{"formula": "Na5Ti2F13", "sg": "C2/m", "xc": "DFT-r2SCAN", "splitting of the top two valence bands [eV]": 0.00}
{"formula": "Al2WO6", "sg": "P-31m", "xc": "DFT-r2SCAN", "splitting of the top two valence bands [eV]": 0.43}
{"formula": "LiBaZr2F11", "sg": "I4/m", "xc": "DFT-r2SCAN", "splitting of the top two valence bands [eV]": 0.00}
{"formula": "Al2CTe", "sg": "I-42d", "xc": "DFT-r2SCAN", "splitting of the top two valence bands [eV]": 0.00}